HfGe2 in Cmcm, (001) surface by r2SCAN -> work function 4.3 eV
CdMgSe2 in #33 by HSE06 -> calculated band gap 2.6 eV